At the r2SCAN+rVV10 level, C22H17As in P21 shows a m_e* along b of 1.0 m0.

According to DFT-r2SCAN, AcGeF7 in P2_1/m, monoclinic has an electron effective mass at 5° from [10−1] of 0.55 m0, a m_e* along b of 0.65 m0 and an electron effective mass at 9° from [101] of 0.67 m0.